We ran DFT (r2SCAN) on ScAg4 in I4/m and found that its scandium 3d density of states at the Fermi energy per eV per scandium atom is 0.94 and its silver 4d density of states at the Fermi energy per eV per silver atom is 0.032.

When Sc3Au11 in Immm is calculated with DFT (r2SCAN), the scandium 3d density of states at the Fermi energy per eV per scandium atom is 0.96 and the gold 5d density of states at the Fermi energy per eV per gold atom is 0.091.

We ran DFT (r2SCAN) on intermetallic Fe2Pt in #71 and found that its iron 3d density of states at the Fermi energy per eV per iron atom is 0.55 and its platinum 5d density of states at the Fermi energy per eV per platinum atom is 0.24.

We ran DFT (r2SCAN) on intermetallic FeNi12Ga3 in #123 and found that its iron 3d density of states at the Fermi energy per eV per iron atom is 0.22, its nickel 3d density of states at the Fermi energy per eV per nickel atom is 0.51, its gallium 4s density of states at the Fermi energy per eV per gallium atom is 0.088 and its gallium 4p density of states at the Fermi energy per eV per gallium atom is 0.15.

We ran DFT (r2SCAN) on Ti3PN in #63 and found that its titanium 3d density of states at the Fermi energy per eV per titanium atom is 0.61, its phosphorus 3p density of states at the Fermi energy per eV per phosphorus atom is 0.067 and its nitrogen 2p density of states at the Fermi energy per eV per nitrogen atom is 0.057.

When intermetallic Y3In5 in #65 is calculated with DFT (r2SCAN), the yttrium 4d density of states at the Fermi energy per eV per yttrium atom is 0.64, the indium 5s density of states at the Fermi energy per eV per indium atom is 0.056 and the indium 5p density of states at the Fermi energy per eV per indium atom is 0.25.

When Ba5Au2Zn in I4/mcm is calculated with DFT (r2SCAN), the barium 5d density of states at the Fermi energy per eV per barium atom is 0.99, the gold 5d density of states at the Fermi energy per eV per gold atom is 0.038 and the zinc 3d density of states at the Fermi energy per eV per zinc atom is 0.004.

When YAsSe in #139 is calculated with DFT (r2SCAN), the yttrium 4d density of states at the Fermi energy per eV per yttrium atom is 0.036, the arsenic 4s density of states at the Fermi energy per eV per arsenic atom is 0.025, the arsenic 4p density of states at the Fermi energy per eV per arsenic atom is 0.20 and the selenium 4p density of states at the Fermi energy per eV per selenium atom is 0.096.

When intermetallic YHfPt4Ga2 in #187 is calculated with DFT (r2SCAN), the yttrium 4d density of states at the Fermi energy per eV per yttrium atom is 0.45, the hafnium 5d density of states at the Fermi energy per eV per hafnium atom is 0.64, the platinum 5d density of states at the Fermi energy per eV per platinum atom is 0.16, the gallium 4s density of states at the Fermi energy per eV per gallium atom is 0.032 and the gallium 4p density of states at the Fermi energy per eV per gallium atom is 0.56.

When intermetallic Sr3CaRh in #12 is calculated with DFT (r2SCAN), the strontium 4d density of states at the Fermi energy per eV per strontium atom is 0.56, the calcium 3d density of states at the Fermi energy per eV per calcium atom is 0.31 and the rhodium 4d density of states at the Fermi energy per eV per rhodium atom is 0.19.

When intermetallic Sc3Pt2In3 in #189 is calculated with DFT (r2SCAN), the scandium 3d density of states at the Fermi energy per eV per scandium atom is 0.75, the platinum 5d density of states at the Fermi energy per eV per platinum atom is 0.14, the indium 5s density of states at the Fermi energy per eV per indium atom is 0.035 and the indium 5p density of states at the Fermi energy per eV per indium atom is 0.42.

When the lanthanum palladium beryllium nitride LaPdBeN in #129 is calculated with DFT (r2SCAN), the lanthanum 5d density of states at the Fermi energy per eV per lanthanum atom is 0.39, the lanthanum 4f density of states at the Fermi energy per eV per lanthanum atom is 0.046, the palladium 4d density of states at the Fermi energy per eV per palladium atom is 0.11 and the nitrogen 2p density of states at the Fermi energy per eV per nitrogen atom is 0.060.

We ran DFT (r2SCAN) on the lanthanum rhodium nitride LaRhN3 in #65 and found that its lanthanum 5d density of states at the Fermi energy per eV per lanthanum atom is 0.093, its lanthanum 4f density of states at the Fermi energy per eV per lanthanum atom is 0.027, its rhodium 4d density of states at the Fermi energy per eV per rhodium atom is 0.35 and its nitrogen 2p density of states at the Fermi energy per eV per nitrogen atom is 0.14.

We ran DFT (r2SCAN) on intermetallic ScIn4 in #87 and found that its scandium 3d density of states at the Fermi energy per eV per scandium atom is 1.47, its indium 5s density of states at the Fermi energy per eV per indium atom is 0.12 and its indium 5p density of states at the Fermi energy per eV per indium atom is 0.38.

We ran DFT (r2SCAN) on the barium palladium germanide Ba3Pd2Ge4 in #12 and found that its barium 5d density of states at the Fermi energy per eV per barium atom is 0.33, its palladium 4d density of states at the Fermi energy per eV per palladium atom is 0.24, its germanium 4s density of states at the Fermi energy per eV per germanium atom is 0.031 and its germanium 4p density of states at the Fermi energy per eV per germanium atom is 0.45.

We ran DFT (r2SCAN) on intermetallic HfRh6Ga5 in #65 and found that its hafnium 5d density of states at the Fermi energy per eV per hafnium atom is 0.22, its rhodium 4d density of states at the Fermi energy per eV per rhodium atom is 0.32, its gallium 4s density of states at the Fermi energy per eV per gallium atom is 0.031 and its gallium 4p density of states at the Fermi energy per eV per gallium atom is 0.14.